Calculated properties

conversion of adsorbed Al(C₂H₅)₂ and adsorbed ScI₃ into adsorbed Al(C₂H₅)₂I and adsorbed ScI₂ on Al/Sc-terminated Al₃Sc(111); optB88-vdW//rev-vdW-DF2 (remark: the same calculation in rev-vdW-DF2 missed its lab check; a lower path, on which other bonds change too, may exist); reaction barrier referenced to the separately adsorbed reactants: 1.22 eV
conversion of adsorbed CH₃ and adsorbed oxygen into adsorbed CH₂ and adsorbed OH on Ru(10-15); RPBE//rev-vdW-DF2; reaction barrier referenced to the separately adsorbed reactants: 1.70 eV